| Crystal | Space group | Functional | Real permittivity ε′ at 633 nm | Imaginary relative permittivity (2nk) at 633 nm |
|---|---|---|---|---|
| Ag2PtSc3 | P4/mmm | DFT-r2SCAN | -3.8 | 6.6 |
| MoNb6Ni | I4/mmm | DFT-r2SCAN | -12 | 30 |
| Cu5GaSc6 | Cmmm | DFT-r2SCAN | -0.76 | 9.3 |
| Ir2RuW3 | P4/mmm | DFT-r2SCAN | 3.4 | 27 |
| GaRu5Ti6 | Immm | DFT-r2SCAN | 15 | 29 |
| Ge6V6Y | P6/mmm | DFT-r2SCAN | 3.7 | 17 |
| La3Al4Ge2 | C2/m | DFT-r2SCAN | -0.65 | 17 |
| In4NiYb | Cmcm | DFT-r2SCAN | -9.0 | 27 |
| BiLa4PTe2 | P2/m | r2SCAN+rVV10 | 8.0 | 4.5 |
| As5Rh6Sr2 | I4/mmm | DFT-r2SCAN | 1.7 | 16 |
| Co2La8Sr | C2/m | DFT-r2SCAN | -5.1 | 23 |
| AgIrPt | P4/nmm | DFT-r2SCAN | -25 | 31 |
| Hf8RhPd3 | P4/mmm | DFT-r2SCAN | -1.2 | 28 |
| Pt2RhTi5 | P-4m2 | DFT-r2SCAN | 0.53 | 25 |
| CaRuSi3 | I4mm | DFT-r2SCAN | -9.1 | 18 |
| HfNbSb | Pnma | DFT-r2SCAN | 4.0 | 22 |